According to ωB97M-V/C-PCM//B3LYP-D4, the splitting of the silicon model compound SiH2(SiH3)-SiH3 at the Si-Si bond by the OH⁻ anion in water (6 further explicit waters, etchant at 1 mol/L, associative path) (remark: this method missed its lab check) has a Δ‡G at 25 °C (greatest increase from the reactants or any preceding local minimum) of 57.8 kJ mol⁻¹ and a log10 of the per-bond transition state theory rate in s⁻¹ at 25 °C in 1 M etchant of 2.7. At the DFT-r2SCAN level, Zn at the Σ11 (332)[1-10] symmetric tilt grain boundary in fcc Cu (one solute atom per 1.20 nm²) (remark: only its sign was checked against measurements) shows a Rice-Wang strengthening energy per solute atom (positive = strengthening, negative = embrittling), solute left at its as-cleaved site of -0.12 eV and a change in ideal work of separation per area, solute remaining where cleavage leaves it of -0.02 J m⁻². At the LAK on r²SCAN geometries level, a Ga atom (with a share of the trapped electrons; neighbours O at 1.86, 1.93 and 2.00 Å; nearest metal Zn at 2.60 Å; 1.72 Å from the defect) at an O vacancy (charge 0; the missing O was bonded to 1 Ga and 3 Zn; nearest metals Zn at 1.5 Å, Ga at 1.7 Å, Zn at 2.2 Å, Zn at 2.2 Å and Zn at 3.3 Å) in a-GaZnO (Ga:Zn = 1:2) (remark: such values missed their lab check; a learned potential made the glass) shows a quadrupole interaction constant C_Q of the ⁷¹Ga nucleus of 23.3 MHz and a ηQ of 0.41. According to LAK on r²SCAN geometries, an O atom (bonded to 2 In, 1 Ga and 1 Zn at 1.96 to 2.47 Å) in amorphous phase of InGaZnO4 (3 K/ps quench) (defect-free, quenched sample 6) (remark: such values missed their lab check; a learned potential made the glass) has a ¹⁷O quadrupolar coupling constant C_Q of 5.22 MHz. At the DFT-r2SCAN level, a Ge–La defect pair (Ge_Al–La_Al) in alpha-aluminium oxide (charge +1) shows a mean Bader charge on 3 O atoms at 1.6 Å from the defect centre of -1.52 e, a mean Bader charge on 3 O atoms at 2.8 Å from the defect centre of -1.58 e, a mean Bader charge on 3 O atoms at 3.0 Å from the defect centre of -1.55 e, a mean Bader charge on 2 Al atoms at 3.0 Å from the defect centre of 2.52 e and a mean Bader charge on 3 O atoms at 4.2 Å from the defect centre of -1.67 e. According to r²SCAN with semicore states, an O atom (bonded to 3 Ga at 1.81 to 1.94 Å) in a-Ga2O3 (defect-free, quenched sample 5) (remark: such values missed their lab check; a learned potential made the glass) has a ¹⁷O quadrupolar coupling constant C_Q of -5.73 MHz. According to DFT-r2SCAN, an In atom (bonded to 5 O and 1 H; to 5 O without the defect; 2.18 Å from the defect) at an O vacancy holding one H (charge -1; as H on metal; the missing O was bonded to 2 In and 1 Ga; nearest metals In at 1.8 Å, In at 1.8 Å, Ga at 2.1 Å, In at 3.1 Å and Ga at 3.2 Å) in amorphous multicomponent oxide with In, Ga and Zn cations in a mole ratio of 4:2:3 (remark: such values missed their lab check, which had only other elements; a learned potential made the glass; it may ionize in a larger cell; metals trap two of the electrons, and in HSE06 such forms are almost never as stable as charge +1) has a ¹¹⁵In nuclear quadrupole coupling constant (C_Q) of 163 MHz and a ηQ of 0.37. According to DD-r²SCAN, interstitial N in 3C-SiC [F-43m] (net spin 1 μB at charge 0 and 0 μB at charge -1) (remark: a lower electronic state was found; such values missed their lab check) has a vertical photoionisation energy for electron release from charge state -1 of 1.01 eV and a vertical PL energy, valence band hole captured by the defect at q = -1 of 1.59 eV. At the DFT-r2SCAN level, an O interstitial in A-type lanthanum(III) oxide (net spin 0 μB at charge 0 and 1 μB at charge -1, in a metastable form at charge 0) (remark: one charge is never the lowest (negative U); one vibration describes it poorly; the host also self-traps holes; from an extrapolated curve; such barriers missed their lab check, and real ones can be far lower) shows an Eb (Marcus), hole capture, q = -1 of 0.24 eV. According to rev-vdW-DF2, the band of the Hf-Cl stretch of Cl bonded to Hf (mixed with the antisymmetric Hf-O stretch of OH bonded to two Hf; one mode per cell) at the reacting site after the step O-H* + HfCl4 → O-HfCl3* + HCl on amorphous HfO2 with 6.7 OH per nm² (1.2 nm² cell) (remark: one small patch, and a learned potential made the glass; the product may have lower forms) has a mean bond length ⟨r⟩ of the stretching bonds of 2.358 Å. At the optB88-vdW on rev-vdW-DF2 geometries level, an ordered monolayer of the sulfonic acid C18H38O3S (R-SO3H → RSO3* + ½ H2, R = octadecyl) on bare TiN(100) (3.2 molecules per nm², 2 per cell) (remark: not checked against measurements) shows a reaction energy per molecule relative to the uncoated surface and gas-phase molecules (negative = favorable) of -4.86 eV. At the DFT-r2SCAN level, a C vacancy near the interface of SiO2 on the polar faces of 4H-SiC (model 3) (0.7 Å into the 4H-SiC from interface 2, the C face, (000-1), of 4H-SiC against SiO2, at a site bonded to 4 Si, Fermi level at the VBM of 4H-SiC, against graphite) (remark: one site in one model; the defect moves or rebonds away from this site; not converged with the cell's size; not checked against measurements) shows a ΔHf (q = +2) of 0.87 eV. At the transition-state theory on RPBE with r²SCAN+rVV10's prefactor level, a lone Mg adatom at a square-microfaceted A step on Al(111) (remark: the same calculation in r2SCAN+rVV10 missed its lab check on barriers; only a scale, as the barrier is under 3 kT) shows a jump rate per path over the step edge to the lower terrace at 400 °C of 1.2e+11 s⁻¹. At the DFT-HSE06 level, Li on Zn's site next to Na on Zn's site in wurtzite ZnO [P63mc] (charge -1, spin 1/2, about C1 symmetry, nucleus: O with 1 Li at 1.93 Å and 3 Zn at 1.93 to 1.95 Å, 2.92 Å from the atom with the most spin) shows a smallest-magnitude principal value of the ¹⁷O hyperfine tensor of -0.38 MHz, a ¹⁷O principal hyperfine coupling constant (middle by magnitude) of -0.60 MHz, a ¹⁷O HFC principal value Aii (greatest in magnitude) of -27.9 MHz and a core-polarization contribution to the ¹⁷O isotropic hyperfine coupling constant of 7.68 MHz. According to DFT-PBEsol, the band of the Si-O stretch of OH bonded to Si (mixed with the bend of OH bonded to Si; motion of the slab's own bonds; the lower in wavenumber of 2 such; one mode per cell) at the reacting site after the step O-H* + O-Ru(EtCp)* → (O)2Ru* + EtCpH (earlier: Ru(EtCp)(dmpd) binds at O-H and loses dmpd as Hdmpd; dmpd = 2,4-dimethylpentadienyl) on amorphous SiO2 with 4.1 OH per nm² (1.5 nm² cell) (remark: one small patch, and a learned potential made the glass; the product may have lower forms) has a mean bond length ⟨r⟩ of the stretching bonds of 1.677 Å. According to RPBE//rev-vdW-DF2, the reaction SiH3N(CH3)2* → N(CH3)2* + SiH3* on Ru/Si-terminated CsCl-type RuSi(110) precovered with 12.3 O per nm² (0.97 nm² cell) (remark: the surface itself rearranges; counts from the reactant's rearranged layer; the top may be too high, as its layer is in a higher form than the reactant's; the search may have missed a lower arrangement of the layer; may include a further rebuilding of the surface) has a transition-state energy referenced to the vapor-phase reactant of 2.94 eV. At the r²SCAN+rVV10 level, the etch reaction YF3(s) + 2 CH3OH(g) → YF(OCH3)2(g) + 2 HF(g) of YF3 in its bulk form [Pnma] shows a ΔE_rxn per atom removed (overall reaction) of 5.97 eV. According to DFT-r2SCAN, an O atom (bonded to 2 In and 1 Zn; to 3 In and 1 Zn without the defect; 3.96 Å from the defect) at an O vacancy holding one H (charge -1; as H on metal; the missing O was bonded to 2 In and 1 Ga; nearest metals Ga at 1.9 Å, In at 2.3 Å, In at 2.3 Å, In at 3.3 Å and In at 3.5 Å) in amorphous multicomponent oxide with In, Ga and Zn cations in a mole ratio of 3:2:1 (remark: such values missed their lab check; a learned potential made the glass; it may ionize in a larger cell; metals trap two of the electrons, and in HSE06 such forms are almost never as stable as charge +1) has a ¹⁷O quadrupolar coupling constant C_Q of 4.77 MHz and a ηQ of 0.30. At the r²SCAN molecular dynamics level, one impact of a neutral 25 eV Ar atom on β-Si3N4(0001) carrying 6.0 NH2 and 6.0 NH per nm² and 5.3 nm⁻² of added HCl (incident along the normal, on a line that passes 1.56 Å from Cl 2.5 Å above the top and 0.60 Å from H 0.7 Å above the top, slab at 0 K, depths below the host's highest atom, negative above it) (remark: one trajectory, not a mean) shows a slab KE at t = 1.2 fs of 0.00 eV, a slab KE at t = 7.1 fs of 0.00 eV, a slab KE at t = 13 fs of 0.01 eV, a slab KE at t = 19 fs of 0.26 eV, a slab KE at t = 25.3 fs of 1.99 eV and a slab KE at t = 32.1 fs of 4.56 eV. At the ωB97M-V//ωB97X-D3(BJ) level, the gas-phase dissociative ionization e⁻ + HfBr(NMe2)3 → HfBr(NMe2)2 + NMe2⁺ (rearranged) + 2 e⁻ (remark: not checked against measurements) shows a thermodynamic threshold energy at 0 K of 10.01 eV. At the HSE06 ΔSCF on r²SCAN geometries level, a Ga atom (with a share of the trapped electrons; neighbours O at 1.90, 1.95 and 1.96 Å; nearest metal Ga at 2.57 Å; 1.74 Å from the defect) at an O vacancy holding one H (charge -1; as H on metal; the missing O was bonded to 3 Ga; nearest metals Ga at 1.6 Å, Ga at 1.7 Å, Ga at 2.2 Å, Ga at 3.2 Å and Ga at 3.3 Å) in amorphous Ga-Zn oxide (Ga:Zn = 5:1) (remark: not checked against measurements; a learned potential made the glass; metals trap two of the electrons; without the cell's charged background, about 0.2 eV higher per unit of positive charge) shows a Ga 2p core-level binding energy shift relative to the Ga average in the defect-free film of -0.47 eV. According to HISS, an N vacancy near the interface of Si3N4 on the polar faces of GaN (1.4 Å into the GaN from interface 1, the Ga face, (0001), of GaN against Si3N4) (remark: one site in one model; shallow levels aren't counted; a lower state of another sort isn't counted) has an equilibrium trap charge state with the Fermi level at Ev of GaN of 3 e and a stable charge state for the Fermi level at the GaN conduction band minimum of -1 e. According to harmonic transition-state theory on r²SCAN+rVV10//rev-vdW-DF2, H transfer to the surface (Si3H8* → SiH3SiH2SiH2* + H*) on the Si-terminated NbSi2(10-12) slab with a preadsorbed I layer of 5.2 atoms nm⁻² (1.53 nm² cell) (remark: the same calculation in rev-vdW-DF2 missed its lab check on clean surfaces' barriers; the layer rearranges into a higher form than its reference, and a lower one may exist; the surface itself rearranges; no saddle, as the path falls straight to the products) has a common logarithm of the rate constant of the back reaction in s⁻¹ per site, at 300 °C and unit coverages of 6.8. According to r²SCAN+rVV10, (Ca, Si)-codoped w-AlN with Ca on 16.7% and Si on 16.7% of cation sites ((0001) film at -1% biaxial strain, one quasi-random Al32Ca8Si8N48 cell, lowest unconstrained path found for polarization reversal in 48 formula units) has a V/N_cation at the transition state of 22.13 Å³, a saddle-point c/a ratio of 1.637 and a computed band gap Eg (at the transition state) of 2.83 eV.